Calculated properties

## MgSnF6 (space group Fm-3m)
TM results
average electron effective mass: 0.61 m0

## tetragonal Cu₂Ni (space group No. 139), uniaxial strain ∥ [110]: -2.4%
HSE06 results
lowest optical phonon frequency at Γ (imaginary shown as negative): 138.9 cm⁻¹

## Cu2HgSiSe2S2 (space group Fmm2)
GAM results
average electron effective mass: 0.15 m0

## wurtzite cadmium sulfide
EV93 results
computed band-gap energy: 1.88 eV
measured: band gap 2.42 eV (bulk)

## tetragonal VLi₂NaO₄ (space group No. 121)
PBEsol results
atomic volume: 11.3 Å3/atom

## orthorhombic AuTiB (space group No. 63), same cell size and shape as TiCuB
HSE06 results
electronic DOS in a window of about ±0.2 eV centered on the Fermi energy: 0.236 states/eV per atom

## trigonal Sn₂HfO₆ (space group No. 162), uniaxial strain ∥ [0001]: -1.2%
r2SCAN results
atomic volume: 12.0 Å3/atom

## tetragonal Al₃Ru₄Mo (space group No. 123)
PBEsol+SOC results
electronic DOS in a window of about ±0.2 eV centered on the Fermi energy: 0.417 states/eV per atom

## Sn2AuI7 (space group P-1)
SG4 results
remark: doubtful
average electron effective mass: 0.38 m0

## MgScAuPt (space group P4mm)
rSCAN results
electronic DOS in a window of about ±0.2 eV centered on the Fermi energy: 0.428 states/eV per atom
average vF: 7.152 10⁵ m/s

## trigonal Rb₂CsAt₃ (space group No. 164)
HSE06 results
computed minimum direct band gap: 3.933 eV

## cubic Pt₃La (space group No. 221)
PBEsol results
electron-phonon resistivity at 300 K: 11.5 μΩ cm